{"compound": "Mg3Hg5S8", "space_group": "R3m", "system": "at 1 GPa", "method": "r2SCAN", "hole conductivity effective mass (directional harmonic mean) [m_0]": 0.382}
{"compound": "CsLiZrF6", "space_group": "P-31c", "method": "TPSS", "hole conductivity effective mass (directional harmonic mean) [m_0]": 2.276}
{"compound": "CaWO4 (calcium tungsten oxide)", "space_group": "I4_1/a", "method": "LMBJ", "remark": "doubtful", "hole conductivity effective mass (directional harmonic mean) [m_0]": 2.781}
{"compound": "ordered Cs0.5Rb1.5S", "space_group": "P-4m2", "method": "r2SCAN", "hole conductivity effective mass (directional harmonic mean) [m_0]": 2.380, "polycrystalline shear modulus in the Voigt-Reuss-Hill approximation [GPa]": 6.79, "modulus of elasticity (Hill average) [GPa]": 17.98, "elastic stiffness coefficient c11 [GPa]": 25.75, "elastic stiffness coefficient c12 [GPa]": 14.13}